With PBE0-D3(BJ) on r2SCAN+rVV10 geometries, we obtain for one H2 molecule in amorphous Hf2Si2O5N2 (remark: not checked against measurements; a learned potential made the glass) an E(host + gas) − E(host) − E(free gas) at the most stable site (median of 5 cells) of -0.14 eV.
Calculations on one Ar atom in a-TiSi2O6 with r2SCAN on r2SCAN+rVV10 geometries (remark: not checked against measurements; a learned potential made the glass; in some cells counted from a lower form of the glass) yield an E(host + gas) − E(host) − E(free gas) at the most stable site (median of 5 cells) of -0.06 eV.
Calculations on one He atom in amorphous Ta3N5 with r2SCAN on r2SCAN+rVV10 geometries (remark: not checked against measurements; a learned potential made the glass; in some cells counted from a lower form of the glass) yield an E(host + gas) − E(host) − E(free gas) at the most stable site (median of 5 cells) of 0.29 eV.
With rev-vdW-DF2 on r2SCAN+rVV10 geometries, we obtain for one Ne atom in a-SnO2 (remark: not checked against measurements; a learned potential made the glass) an E(host + gas) − E(host) − E(free gas) at the most stable site (median of 5 cells) of 0.71 eV.
Calculations on one HF molecule in amorphous SiO2 structure of typical density obtained via bond-switching moves with PBE0-D3(BJ) on r2SCAN+rVV10 geometries (remark: not checked against measurements; the glass is a bond-switching model) yield an E(host + gas) − E(host) − E(free gas) at the most stable site (median of 5 cells) of -0.45 eV.
Calculations on one NO molecule in a-As2Se3 with r2SCAN on r2SCAN+rVV10 geometries (remark: not checked against measurements; a learned potential made the glass; the search can miss sites where the gas takes an electron or reacts) yield an E(host + gas) − E(host) − E(free gas) at the most stable site (median of 5 cells) of -0.10 eV.